## reduced-density amorphous InGaZnO₄ (ρ = 5.24 g cm⁻³), In atom (neighbours O at 2.06, 2.10, 2.15 and 2.16 Å; nearest metal Zn at 2.91 Å; 1.86 Å from the defect) at an O vacancy holding one H (charge 0; as H on metal; the missing O was bonded to 1 In and 2 Zn; nearest metals Zn at 1.8 Å, In at 1.9 Å, Zn at 2.1 Å, Zn at 2.5 Å and Zn at 3.2 Å)
LAK on r2SCAN geometries results
remark: not checked against measurements; a learned potential made the glass; the isotropic part lacks core polarization; this form is never the stable one in HSE06
isotropic ¹¹⁵In hyperfine coupling: 928 MHz
principal ¹¹⁵In hyperfine value (smallest in size): 873 MHz
principal ¹¹⁵In hyperfine value (middle in size): 880 MHz
principal ¹¹⁵In hyperfine value (largest in size): 1030 MHz